Computed values

Mo(100)|CaO|MnO at −0.3% strain by our DFT code (PBE) → φ 3.15 eV, ordering energy 59.0 meV, film force per width F/w -6.05 N/m, work per unit area to separate the interface into two free surfaces 1.60 J/m^2
Rh on Ir on Pt(111) by VASP (RPBE) → mean d-band energy -1.72 eV, lowest ΔE for place exchange with the second layer -0.04 eV, upward shift of OH from the scaling line -0.20 eV, overpotential for the oxygen reduction reaction 1.42 V